Computed values

At the transition-state theory on rev-vdW-DF2//r2SCAN+rVV10 (no better than guessing on published processes) level, the initial uptake of bis(tert-butylimido)bis(dimethylamido)molybdenum after the inhibitor butanal (100 Pa; a full layer wherever it stays) on clean W(110) vs. a-Si₃N₄ bearing 4.3 NH₂/nm² and 4.3 NH/nm² (precursor pressure of 10 Pa) (remark: this method missed its lab check on sticking probabilities; first steps on ideal surfaces, not a film's selectivity; one patch of a glass that a learned potential made; the slab has a lower form; this approach missed its lab check on selectivity; uptake on W(110) is rough) shows a lg of the substrate-to-substrate uptake rate ratio, W(110) divided by Si₃N₄, T = 150 °C of -42.9, a lg of the substrate-to-substrate uptake rate ratio, W(110) divided by Si₃N₄, T = 250 °C of -35.0 and a lg of the substrate-to-substrate uptake rate ratio, W(110) divided by Si₃N₄, T = 350 °C of -30.3.